First-principles data

formula  symmetry  system  method  remark  result
F2 Nb1 O8 Ta1 Zr2  P2  -  DFT (r2SCAN)  doubtful  electron effective mass 1.53 electron masses
Au1 F1 Ra1 Se1  P4/nmm  -1% biaxial strain in the (110) plane  DFT (r2SCAN)  -  lowest optical phonon at the zone centre (negative if imaginary) -67.10 cm⁻¹
BaSr2MgSi2O8  P-3m1  -  DFT (r2SCAN)  -  calculated band gap 5.76 eV
As1 F6 N1 S2  C2/m  at 0.5 GPa  HSE06+D3(BJ)  without LO-TO splitting  highest zone-center phonon 1576 cm⁻¹